First-principles data

BaMnFeS4 (#12); r²SCAN; formation energy from the elements -1.0 eV per atom
CuHf2O5 (#2); r²SCAN; formation energy from the elements -3.0 eV per atom
CuSn3As5 (#194); r2SCAN+rVV10; formation energy from the elements 0.1 eV per atom
Na3BO3 (P21/c); r²SCAN; formation energy from the elements -2.1 eV per atom
TaCoRu2 (#225); r²SCAN; formation energy from the elements -0.1 eV per atom
Ag3Sn6As (#164); r²SCAN; formation energy from the elements 0.1 eV per atom
Ti5Ge (P-1); r²SCAN; formation energy from the elements -0.3 eV per atom
SbAsTe2Se (#62); r2SCAN+rVV10; formation energy from the elements -0.1 eV per atom
CrSn3P4 (P2/c); r2SCAN+rVV10; formation energy from the elements 0.0 eV per atom
FeGeTe3 (Pmn21); r2SCAN+rVV10; formation energy from the elements -0.1 eV per atom
NiAs2S4 (#62); r2SCAN+rVV10; formation energy from the elements -0.2 eV per atom
NiTiMoO6 (#113); r2SCAN+U; formation energy from the elements -2.2 eV per atom
Ag4MoO4 (P21/c), no spin; r²SCAN; formation energy from the elements -1.0 eV per atom
Sr5GeP2 (#82), no spin; r²SCAN; formation energy from the elements -1.0 eV per atom
Bi3GaSe6 (#5); r2SCAN+rVV10; formation energy from the elements -0.4 eV per atom
SnMo2Se5 (#4); r2SCAN+rVV10; formation energy from the elements -0.7 eV per atom
YMgFeCoGe2 (#115); r²SCAN; formation energy from the elements -0.4 eV per atom
Zr2AuIn2 (#139); r²SCAN; formation energy from the elements -0.3 eV per atom
VSbP (#51); r2SCAN+rVV10; formation energy from the elements -0.4 eV per atom
CuAlSi2N4 (#82); r²SCAN; formation energy from the elements -1.1 eV per atom
Ga2TiO2 (#13); r²SCAN; formation energy from the elements -1.9 eV per atom
α-PbO2-type GeO2; HSE06; formation energy from the elements -1.7 eV per atom [experiment: GeO2 (phase not stated): formation enthalpy = -551 kJ/mol (298 K)]
AuNbSe4 (#12); r2SCAN+rVV10; formation energy from the elements -0.5 eV per atom
Li2Mg9Ni4HfO16 (#139); r²SCAN; formation energy from the elements -2.5 eV per atom
PrH3 (#12); r²SCAN; formation energy from the elements -0.6 eV per atom
PtHf2S5 (P-1); r2SCAN+rVV10; formation energy from the elements -1.4 eV per atom
In4As2S3 (#9); r2SCAN+rVV10; formation energy from the elements -0.5 eV per atom
FePd3Ga4 (#146); r²SCAN; formation energy from the elements -0.5 eV per atom
NiTe2 (#205); r2SCAN+rVV10; formation energy from the elements -0.2 eV per atom [experiment: NiTe2 (P-3m1): formation enthalpy = -21 kcal/mol (298 K)]
Zr2WN4 (#65); r²SCAN; formation energy from the elements -1.3 eV per atom
Cr12O17 (#5); r2SCAN+U; formation energy from the elements -2.3 eV per atom
MgAl2SiO6 (#12); r²SCAN; formation energy from the elements -3.1 eV per atom